First-principles data

YAlO₃ [R3̄c], (112̄0) surface plane, 10.5 Å thick film by optB88-vdW => electron affinity 2.51 eV
Ni₂PI [Cm] by DFT (PBE) => lattice constant a 6.522 Å, lattice constant b 3.714 Å, lattice constant c 6.113 Å, density 6.250 g/cm³, mean distance to the nearest neighbour 2.316 Å, β of the conventional cell 99.03 °
BiSbTe₃ [R3m], two-dimensional structure, N = 2 layers by HSE06@PBE => calculated band gap 0.69 eV
In4Al4P4Sb3As [R3m], Pb substituting for In (next to 3 P and 1 Sb), 1 in 8 by DFT (r2SCAN) => calculated gap between filled and empty levels 0.000 eV